Simulation summary

Formula	Space group	Method	Result
Cr4AlSi	P4/mmm	r²SCAN	σ_abs/V for a small spherical nanoparticle in water at λ = 400–700 nm 8.3 μm²/μm³; σ_abs/V for a small spherical nanoparticle in water at λ = 700–1350 nm 3.4 μm²/μm³
RbLiOsCl6	P312	r2SCAN+rVV10	Rb 4p orbital occupancy per atom 6.0; occupied Rb 4p band center relative to the valence band maximum -10.37 eV; Os 5d orbital occupancy per atom 6.0; occupied Os 5d band center relative to the valence band maximum -3.61 eV; Cl 3p orbital occupancy per atom 5.5; occupied Cl 3p band center relative to the valence band maximum -3.36 eV
CsPb2GaF8	P-1	r2SCAN shifted to the HSE06 gap	n(0) 1.66; electronic contribution to the dielectric constant 2.75; real refractive index (589 nm) 1.68; zero-frequency electronic birefringence Δn(0) 0.034; birefringence at 589 nm 0.035; Abbe number 44
KLuCoO₃ (potassium lutetium cobalt oxide)	Cmcm, orthorhombic	r2SCAN+U	ΔE_f -2.4 eV atom⁻¹
Rb₂Gd₄Cu₄S₉ (rubidium gadolinium copper sulfide)	C2/m, monoclinic	r²SCAN	m_e* along b 0.38 mₑ; effective electron mass in the a direction 1.2 mₑ
ScCuSb2	P4/nmm	r²SCAN	DOS at the Fermi level (SOC included) 0.32 per eV per atom
TaMnPd6	P4/mmm	r²SCAN	magnetic polarization J 0.45 T; degree of spin polarisation at the Fermi energy 18 %
Y-Co-Ag compound Y₂Co₂Ag	P4/mbm, tetragonal	r²SCAN	Y 4d orbital occupancy per atom 2.2; band center ε_4d − E_F of occupied Y states -2.01 eV; Co 3d orbital occupancy per atom 7.9; band center ε_3d − E_F of occupied Co states -2.00 eV; Ag 4d orbital occupancy per atom 9.8; band center ε_4d − E_F of occupied Ag states -4.99 eV